DFT results

Formula & Symmetry & Case & Functional & Remark & Formation energy E_f [eV] \\
\hline
PbSnSSe & Pm & neutral Pb_Sn defect (next to 3 Se), 32-atom cell, from the pure elements & DFT-LDA & doubtful: it includes the strain energy of another functional's geometry & -0.07 \\